CoPdO2 (cobalt palladium oxide) (R-3m), at the lattice parameters of RhPdO2 by HISS+SOC => density of states within about 0.2 eV of the Fermi level 0.083 states/eV per atom
NiAs-type AlAs (P63/mmc), +1% uniaxial strain along [0001] by HSE06 => density of states within about 0.2 eV of the Fermi level 0.158 states/eV per atom, mean Fermi velocity 7.130 10⁵ m/s, energy relative to the unstrained cell 0.745 meV/atom, uniaxial stress, positive in tension 1.318 GPa
ScPtRhZn intermetallic (I-4m2) by GGA-PBEsol => density of states within about 0.2 eV of the Fermi level 0.445 states/eV per atom, mean Fermi velocity 4.023 10⁵ m/s
HfZrAuZn intermetallic (P4mm) by GGA-PBEsol => density of states within about 0.2 eV of the Fermi level 0.863 states/eV per atom, mean Fermi velocity 2.671 10⁵ m/s, shear modulus (Hill average) 27.15 GPa, Young's modulus (Hill average) 76.20 GPa, elastic constant C11 143.9 GPa, elastic constant C12 116.7 GPa
WMo5 (Cmmm) by OFR2 => density of states within about 0.2 eV of the Fermi level 0.589 states/eV per atom
Ta3W2Ti intermetallic (P3m1) by MS0 => density of states within about 0.2 eV of the Fermi level 1.045 states/eV per atom
RhRuAl2 (Fm-3m) by LDA => density of states within about 0.2 eV of the Fermi level 0.285 states/eV per atom, mean Fermi velocity 8.075 10⁵ m/s, shear modulus (Hill average) 133.1 GPa, Young's modulus (Hill average) 334.8 GPa, elastic constant C11 413.1 GPa, elastic constant C12 139.4 GPa
TiPtAl2 intermetallic (P4/mmm), at the lattice parameters of TiCuAl2 by r²SCAN => density of states within about 0.2 eV of the Fermi level 0.460 states/eV per atom, mean Fermi velocity 5.131 10⁵ m/s
Ga3InAs2Sb2 (R3m), at the lattice parameters of InAl3As2Sb2 by GGA-PBEsol => density of states within about 0.2 eV of the Fermi level 0.035 states/eV per atom
TaP2 (tantalum phosphide) (Immm) by r²SCAN+rVV10 => density of states within about 0.2 eV of the Fermi level 0.118 states/eV per atom
CuGeAsTe (R3m) by HSE12s => density of states within about 0.2 eV of the Fermi level 0.177 states/eV per atom, mean Fermi velocity 4.480 10⁵ m/s
Mo3Rh2Co (P-6m2) by HSE06 => density of states within about 0.2 eV of the Fermi level 0.746 states/eV per atom, spin polarisation near the Fermi level -4.81 %
Sc4InSiC2 (P-6m2), on the lattice of Sc4InGeC2 by r²SCAN-L => density of states within about 0.2 eV of the Fermi level 0.394 states/eV per atom
YAlGa intermetallic (P-6m2) by GGA-PBEsol (remark: doubtful: it relaxed to a cell whose proportions differ from the given one's by over 8%) => density of states within about 0.2 eV of the Fermi level 0.382 states/eV per atom, mean Fermi velocity 6.198 10⁵ m/s, shear modulus (Hill average) 58.57 GPa, Young's modulus (Hill average) 141.3 GPa, elastic constant C11 180.9 GPa, elastic constant C12 37.55 GPa
Nb2ZrTiN4 (niobium zirconium titanium nitride) (P3m1), at the lattice parameters of Hf2ZrTiN4 by GGA-PBEsol => density of states within about 0.2 eV of the Fermi level 0.349 states/eV per atom
AgIn intermetallic (P2_1/m) by r²SCAN => density of states within about 0.2 eV of the Fermi level 0.301 states/eV per atom, mean Fermi velocity 11.05 10⁵ m/s, Drude plasma energy (mean over directions) 7.647 eV, resistivity times mean free path, ρλ (mean over directions) 10.90 10⁻¹⁶ Ω m²
MoPt3Al2 (P4/mmm) by rSCAN => density of states within about 0.2 eV of the Fermi level 0.467 states/eV per atom
Ta2TiNi intermetallic (P4mm) by HSEsol => density of states within about 0.2 eV of the Fermi level 0.506 states/eV per atom, mean Fermi velocity 3.500 10⁵ m/s
HfCuSi2 (hafnium copper silicide) (P4/nmm) by optB88-vdW => density of states within about 0.2 eV of the Fermi level 0.399 states/eV per atom
VCrNi8 (P4/m) by r²SCAN => density of states within about 0.2 eV of the Fermi level 1.217 states/eV per atom
BaCuSn3 intermetallic (I4mm) by PBEsol+D3 => density of states within about 0.2 eV of the Fermi level 0.286 states/eV per atom
Sc3AlO (scandium aluminum oxide) (Pm-3m), at the lattice parameters of Sc3GaO by LDA => density of states within about 0.2 eV of the Fermi level 0.628 states/eV per atom
Ti2MoB2 (titanium molybdenum boride) (P4/mbm) by GGA-PBEsol => density of states within about 0.2 eV of the Fermi level 0.500 states/eV per atom, shear modulus (Hill average) 163.2 GPa, Young's modulus (Hill average) 397.1 GPa, elastic constant C11 475.1 GPa, elastic constant C12 129.2 GPa, elastic constant C13 125.3 GPa
HfNb2C2 (hafnium niobium carbide) (Immm) by HSE06 => density of states within about 0.2 eV of the Fermi level 0.230 states/eV per atom